DFT results

bare TiN(100) compared with a-Si3N4 terminated by 4.3 NH2 and 4.3 NH groups per nm², initial uptake of (2,4-dimethylpentadienyl)(ethylcyclopentadienyl)ruthenium after the inhibitor pyridine (100 Pa; a layer with a one-molecule gap in each cell wherever it stays), P_prec = 10 Pa
functional: transition-state theory on rev-vdW-DF2//r2SCAN+rVV10 (no better than guessing on published processes)
remark: this method missed its lab check on sticking probabilities; first steps on ideal surfaces, not a film's selectivity; one patch of a glass that a learned potential made; the limits are for a further step that takes 1 s or no time; the slab has a lower form; this approach missed its lab check on selectivity; uptake on Si3N4 may be too low; uptake on TiN(100) may be too low
lower limit of the base-10 logarithm of the rate of uptake on TiN(100) relative to that on Si3N4 at 150 °C: -64.4
upper limit of log10 of the uptake rate on TiN(100) over that on Si3N4 at 150 °C: -57.1